First-principles data

Compound & Symmetry & Theory & Bulk modulus [GPa] \\
\hline
TiTaSi2 & No. 25 & PET-MAD-S 1.6 (machine-learned potential) & 146 \\